| Compound | Space group | Method | Result |
|---|---|---|---|
| Sr2CaPt4Sn3 | P-4m2 | DFT (r2SCAN) | field gradient Vzz (Sr) 1.82 ×10²¹ V/m²; field gradient's asymmetry (Sr) 0.67; quadrupole coupling size (Sr) 13.4 MHz; highest NQR line (Sr) 2.16 MHz; field gradient Vzz (Ca) 2.86 ×10²¹ V/m²; field gradient's asymmetry (Ca) 0.00 |
| tetragonal Ba7InSb2O2 | I4/mmm | r²SCAN+rVV10 | volume 34.7 Å³ per atom |